We ran r2SCAN+rVV10 shifted to the HSE06 gap on C$_{4}$H$_{7}$Cl$_{3}$O (space group P2$_{1}$/c) and found that its RI at 589 nm (along b) is 1.53, its n (λ = 589 nm, E nearly ⊥ bc) is 1.64 and its refractive index at 589 nm at 6° to the c axis is 1.70.

We ran r2SCAN+rVV10 shifted to the HSE06 gap on Bi$_{4}$(P$_{2}$Se$_{6}$)$_{3}$ (space group P-1) and found that its n (λ = 589 nm, E at 16° to a) is 3.58, its refractive index at 589 nm at 34° to the c axis is 3.68 and its real part of the refractive index at 589 nm with the electric field 29° off the b axis is 3.73.